First-principles data

bare W(110), reaction HfCp(NMe2)3 → C11H22HfN3* + H* (by C-H scission; HfCp(NMe2)3 = (cyclopentadienyl)tris(dimethylamido)hafnium) at a full inhibitor layer of (dimethylamino)trimethylsilane (bound by SiMe3(NMe2) → SiC5H14N* + ½ H2; 2.0 per nm²), 1.48 nm² cell | r2SCAN+rVV10 (remark: the inhibitors move aside, over an unknown barrier) | d_TS(C–H), reacting atoms 1.45 Å | d_TS(H–W), reacting atoms 1.83 Å | d_TS(C–W), reacting atoms 2.21 Å
Ru (0001), bare, reaction HfCp(NMe2)3 → C11H22HfN3* + H* (by C-H scission; HfCp(NMe2)3 = (cyclopentadienyl)tris(dimethylamido)hafnium) at a full inhibitor layer of iodoethane (bound by EtI → C2H4* + I* + ½ H2; 2.5 per nm²), less one molecule per cell,, lateral cell area: 1.57 nm² | r2SCAN+rVV10 | d_TS(C–H), reacting atoms 1.45 Å | d_TS(H–Ru), reacting atoms 1.68 Å | d_TS(C–Ru), reacting atoms 2.48 Å